r2SCAN+rVV10 run on B₂H₆/a-Al₂O₃ (7.2 F nm⁻²), coverage 0.90 × 10¹⁴ cm⁻², molecular state (remark: one small patch, and a learned potential made the glass; the surface is metastable, as it has a lower form) finished: shortest bond length between an H atom of the adsorbate and an Al atom of the surface = 1.99 Å, largest B-H bond length change, adsorbed minus free molecule = 0.034 Å
rev-vdW-DF2 run on atomic H adsorbed on Al-terminated θ-CuAl2(001) precovered with 4.8 N(CH3)2 per nm², 1.46 nm² cell (remark: the surface itself rearranges; the search may have missed a lower arrangement of the layer) finished: closest H(ads)–Al(surf) contact = 1.69 Å, closest H(ads)–Cu(surf) contact = 1.80 Å